DFT results

r²SCAN+rVV10 with HSE06 band edges predicts that a lattice vacancy in trigonal Se (remark: From another starting structure this defect rearranged the whole cell, so a lower form exists, its energies are upper limits, and its levels may be wrong) has an unpaired electron number in the q = +1 state of 1, an unpaired electron number in the q = 0 state of 0.00, an unpaired electron number in the q = -1 state of 1 and an unpaired electron number in the q = -2 state of 0.00.
r²SCAN with HSE06 band edges predicts that zinc-site manganese in AgAlSe4Zn2 [No. 121] (remark: further charges may be stable; Its formation energy is below zero at every Fermi level, so either the crystal takes up this defect in bulk, or a competing phase that would limit it isn't listed) has an unpaired electron number in the q = 0 state of 5.
r²SCAN with HSE06 band edges gives zirconium-site manganese in La2O7Zr2 [No. 12] an unpaired electron number in the q = +3 state of 0.00, an unpaired electron number in the q = +2 state of 1, an unpaired electron number in the q = +1 state of 2, an unpaired electron number in the q = 0 state of 3, an unpaired electron number in the q = -1 state of 4 and an unpaired electron number in the q = -2 state of 5.
r²SCAN with HSE06 band edges predicts that a barium-on-scandium antisite defect in double perovskite Ba2O6SbSc (remark: further charges may be stable) has an unpaired electron number in the q = 0 state of 1 and an unpaired electron number in the q = -1 state of 0.00.